Simulation summary

GeSSe (P3m1), sheet, 2 layers; DFT-HSE06 (remark: doubtful); CBM depth below vacuum 5.9 eV
Pt2Mo-type VNi2, (001) surface, d_slab = 3.8 Å; r2SCAN+rVV10; mean density of states in a window of roughly ±0.2 eV centred on E_F 1.849 states/eV per atom
MgZnO2 (magnesium zinc oxide) (No. 12); DFT-PBE; minimum atomic pair distance r_min 2.124 Å
Ta3Nb2C5 (C2/m), neutral C vacancy (site 1 of 3), 30-atom cell; DFT (LDA); average outward breathing displacement of the defect's nearest neighbours 0.078 Å; max. displacement of host atoms 0.089 Å
Al2GaAs3 (P1); DFT-PBE; cell volume per atom 24 Å³/atom
Bi2TeSe (No. 156); PBE+D3(BJ); theoretical energy gap between occupied and unoccupied states 0.141 eV
Ge5SiN8 (No. 216), neutral O at an interstitial site, supercell size: 28 atoms, reference: pure elements; DFT-PBE; defect formation enthalpy ΔH_f 1.3 eV
wurtzite BP (No. 186), (10-10) surface, d_slab = 13.8 Å; DFT-r2SCAN; ionization potential (IP) 5.1 eV
Al4AsPSb2 (No. 6); HSE03 (remark: doubtful: it includes the strain energy of another functional's geometry); ΔH_mix relative to Al2AsSb (R3m) and Al2PSb (R3m) 1.447 meV atom⁻¹
InBAlAs3 (No. 44), (100) surface, d_slab = 7.6 Å; DFT (LDA) (remark: doubtful: it includes the strain energy of another functional's geometry); surface energy σ 0.7 J/m2
MgCu2ZrC2 (P4/mmm), neutral Mg-on-Zr antisite, 24-atom cell, from the pure elements; PET-MAD-S 1.6 (machine-learned potential); defect formation enthalpy ΔH_f 2.6 eV
ScAlO3 (scandium aluminum oxide) (No. 161), (11-20) surface, d_slab = 10.1 Å; BLYP; ionization potential (IP) 6.5 eV
CdI2-type FeI2, nanosheet, 1-layer slab; PET-OMat-S (machine-learned potential) (remark: not the ground state; doubtful: it includes the strain energy of another functional's geometry); formation enthalpy -0.2 eV/atom
SnSiO4 (No. 65), neutral Si-on-Sn antisite defect, supercell size: 24 atoms, reference: pure elements; MACE-MPA-0 (machine-learned potential); defect formation enthalpy ΔH_f -2.4 eV
C (Fd-3m), (111) surface, 10.3 Å film, hydrogen-capped; MS2; ionization potential (IP) 3.8 eV
Sn3GeSe8 (P-3m1), Ga substituting for Sn (site 1 of 2), 1 in 9; PBE+D3(BJ); substitution energy E_sub 0.2 eV
anatase-type ZrO2, (100) surface, d_slab = 10.1 Å; AM05; CBM depth below vacuum 2.8 eV; vs lab value: ZrO2 (phase not stated): electron affinity 2.5 eV
SeS3 (No. 229); r2SCAN+D4 (remark: doubtful: the cell and its end members may not have kept one structure); enthalpy of mixing ΔH_mix with respect to pure Pm-3m selenium and Pm-3m sulfur 3.452 meV atom⁻¹
ZrTiSi4 (zirconium titanium silicide) (No. 22), (110) surface, d_slab = 4.3 Å; DFT-PBEsol (remark: doubtful: it includes the strain energy of another functional's geometry); surface energy σ 2.0 J/m2
MgGeN2 (P3m1), neutral Ge-on-Mg antisite, 36-atom cell; DFT-PBEsol (remark: doubtful); total magnetization of the cell 0.443 Bohr magnetons; largest single-site spin moment (m_max) 0.025 Bohr magnetons
CoPd intermetallic (No. 187), (11-20) surface, d_slab = 7.9 Å; DFT-PBEsol; surface energy σ 2.1 J/m2
ScInN2 (scandium indium nitride) (No. 123), (110) surface, d_slab = 4.6 Å; DFT-PBEsol; ionization potential (IP) 3.8 eV
rutile GeO2 (No. 136), substitutional P on the O site, doped with 6.25% phosphorus; mBJ; total magnetization of the cell 1 Bohr magnetons; largest single-site spin moment (m_max) 0.530 Bohr magnetons
NaCl-type NaI, (110) surface, d_slab = 6.8 Å; HSEsol; theoretical bandgap 3.9 eV; vs lab value: bulk NaI (Fm-3m): band gap 5.9 eV (300 K, Tl-activated scintillator)
HfC (hafnium carbide), film, in (110) orientation,, around 10 angstroms thick, outermost carbon swapped out for boron; DFT (LDA) (remark: doubtful); Fermi-level density of states 0.385 states/eV per atom
HfZrH4 (Imma), neutral O interstitial, 24-atom cell, from the pure elements; r2SCAN+D3(BJ) (remark: doubtful: it includes the strain energy of another functional's geometry); defect formation enthalpy ΔH_f -3.3 eV
β-Si3N4 (No. 176), (0001) surface, d_slab = 4.3 Å; PBEsol+D3(BJ); ionization potential (IP) 5.8 eV
GeSi3C3Sn (P3m1), Sb substituting for Ge, 1 in 4; DFT (LDA); unit-cell edge length a 3.265 Å; c 12.01 Å; average bond length at the dopant site (4 nearest neighbors) 2.684 Å; ΔV_atom/V_atom 0.734 %
CdZnSe2 (cadmium zinc selenide) (No. 26); DFT-PBEsol; cell volume per atom 25 Å³/atom
MoGeSi (No. 107), (110) surface, d_slab = 6.9 Å; PET-OMat-S (machine-learned potential); surface energy σ 1.7 J/m2
CaSn3Se4 (calcium tin selenide) (No. 221); DFT-PBEsol; unit-cell edge length a 5.938 Å; D_calc 5.647 g/cc; avg. NN distance r_NN 2.969 Å; mean interatomic distance between selenium and its 6 nearest neighbouring atoms 2.969 Å
ScGeSi (No. 22); PET-OMAD-S (machine-learned potential); cell volume per atom 18 Å³/atom